Computed values

1. HgCdNiF6 (mercury cadmium nickel fluoride) (P-31c): r2SCAN+U electron band mass 0.49 m0
2. GdSeO4F (Pnma): DFT-r2SCAN average on-site plus induced spin moment μs per Gd 7 Bohr magnetons
3. SrCuTe2O6 (C2/c): DFT-r2SCAN absolute value of the spin moment μS at the Cu site (SOC included) 0.65 Bohr magnetons
4. Ca5Rh2Au2 intermetallic (Cmce): DFT-r2SCAN lightness in the CIE L*a*b* color space 75, CIELAB a* (+ red, − green) 3, colour coordinate b* 1, CIELAB chroma C* 3